Simulation summary

cyclo[CH(SiCl3)CHCHCHCH] adsorbed on Mo/Si-terminated tetragonal MoSi2(110) by rev-vdW-DF2 (remark: some starts fell apart, so it may be short-lived) → nearest-neighbour C_ads–Si_surf distance 1.95 Å, nearest-neighbour C_ads–Mo_surf distance 2.35 Å, maximum Cl-Si bond length within the adsorbate 2.06 Å, intramolecular Si–C bond length of the adsorbed species 1.87 Å, longest carbon-carbon bond length in the adsorbate 1.55 Å
CH2* on Si-terminated RhSi(011) (MnP prototype, b < a < c) at a preadsorbed Si coverage of 12.6 nm⁻², cell cross-section 1.58 nm^2 by rev-vdW-DF2 (remark: the search may have missed a lower arrangement of the layer) → nearest-neighbour C_ads–Si_surf distance 1.91 Å, intramolecular C–H bond length of the adsorbed species 1.10 Å
C2 adsorbed on Ru/Si-terminated CsCl-type RuSi(110) precovered with 12.3 Si per nm², 0.97 nm² cell by rev-vdW-DF2 (remark: the surface itself rearranges) → nearest-neighbour C_ads–Si_surf distance 1.89 Å, intramolecular C–C bond length of the adsorbed species 1.37 Å
CH2C(CH2)N/NiSi(010) (Ni/Si-terminated, axis convention b < a < c) by rev-vdW-DF2 → nearest-neighbour C_ads–Si_surf distance 1.97 Å, nearest-neighbour C_ads–Ni_surf distance 2.12 Å, nearest-neighbour N_ads–Si_surf distance 1.80 Å, maximum C-H bond length within the adsorbate 1.10 Å, longest carbon-carbon bond length in the adsorbate 1.50 Å, intramolecular C–N bond length of the adsorbed species 1.38 Å